First-principles data

At the EV93 level, Gd substituting for Bi in tetragonal zircon BiVO4 (space group I41/amd) (1 in 6) shows a net spin magnetisation per cell of 7.006 μB and a largest local spin magnetic moment μ_spin of 6.759 μB.

At the r2SCAN+rVV10 level, a neutral vacant Ti site (VTi) in tetragonal Co1 Ti2 W1 (space group P4/mmm) (32-atom simulation cell) (remark: doubtful) shows a net spin magnetisation per cell of 3.128 μB.

According to DFT-LDA, a Sb-on-Ge substitution (SbGe) in rhombohedral Ge2 Mg3 O8 Zn1 (space group R3̄m) (1/4 substitution) (remark: doubtful) has a net spin magnetisation per cell of 0.087 μB and a largest local spin magnetic moment μ_spin of 0.024 μB.

At the r2SCAN meta-GGA level, Ba substituting for La in LaCuO3 (space group Ama2) (1 in 6) shows a net spin magnetisation per cell of 1 μB and a largest local spin magnetic moment μ_spin of 0.115 μB.

At the SCAN level, a P-on-S substitution (PS) (site 1 of 3) in orthorhombic Hf1 S3 Se1 Sn1 (space group Imm2) (1/12 substitution) (remark: doubtful) shows a net spin magnetisation per cell of 0.333 μB and a largest local spin magnetic moment μ_spin of 0.099 μB.

According to r2SCAN meta-GGA, Mo substituting for Sn in pyrite-type SnO2 (space group Pa-3) (12.5% Mo) has a net spin magnetisation per cell of 1.969 μB and a largest local spin magnetic moment μ_spin of 1.298 μB.

According to r2SCAN meta-GGA, Pt substituting for In in zinc-blende InAs (space group F-43m) (1 in 16) (remark: doubtful: the moment doesn't fit the electron count, so bands are partly filled on this k-mesh) has a net spin magnetisation per cell of 1.887 μB and a largest local spin magnetic moment μ_spin of 0.500 μB.

At the WC level, a Ru-on-Pb substitution (RuPb) in tetragonal PbTiO₃ (1/8 substitution) shows a net spin magnetisation per cell of 2 μB and a largest local spin magnetic moment μ_spin of 1.196 μB.

At the vdW-DF-cx level, a Rb-on-Ba substitution (RbBa) in NiAs-type BaO (1/18 substitution) shows a net spin magnetisation per cell of 0.924 μB and a largest local spin magnetic moment μ_spin of 0.052 μB.

At the r2SCAN+D4 level, a Cl-on-O substitution (ClO) (5-fold site) in trigonal Al2 O7 Rb2 Sb2 (space group P3̄m1) (1/14 substitution) shows a net spin magnetisation per cell of 1 μB and a largest local spin magnetic moment μ_spin of 0.307 μB.

According to DFT (PBEsol), a neutral vacant Al site (VAl) in orthorhombic Al1 Cl4 Cs1 (space group Pnma) (24-atom simulation cell) has a net spin magnetisation per cell of 1 μB and a largest local spin magnetic moment μ_spin of 0.433 μB.

At the TASK level, a Nb-on-Bi substitution (NbBi) in rhombohedral perovskite BiAlO₃ (1/8 substitution) shows a net spin magnetisation per cell of 1.997 μB and a largest local spin magnetic moment μ_spin of 1.601 μB.

At the TM level, a vanadium-on-Sn substitution in orthorhombic Ca1 O6 Sn2 Sr1 (space group Pmn2₁) (1/8 substitution) shows a net spin magnetisation per cell of 1 μB and a largest local spin magnetic moment μ_spin of 0.922 μB.

According to r2SCAN meta-GGA, the neutral Cl self-interstitial (Clᵢ) in monoclinic Cl3 K1 Tc1 (space group Cc) (40-atom simulation cell) has a net spin magnetisation per cell of 1 μB and a largest local spin magnetic moment μ_spin of 0.609 μB.

At the SOGGA11 level, a Cr-on-Ir substitution (CrIr) in rhombohedral Ca4 Ir1 O6 (space group R3̄c) (1/4 substitution) (remark: doubtful: the moment doesn't fit the electron count, so bands are partly filled on this k-mesh) shows a net spin magnetisation per cell of 2.189 μB and a largest local spin magnetic moment μ_spin of 2.206 μB.

According to r2SCAN meta-GGA, a Rb-on-Sr substitution (RbSr) in melilite-type Sr₂MgSi₂O₇ (1/8 substitution) has a net spin magnetisation per cell of 1 μB and a largest local spin magnetic moment μ_spin of 0.101 μB.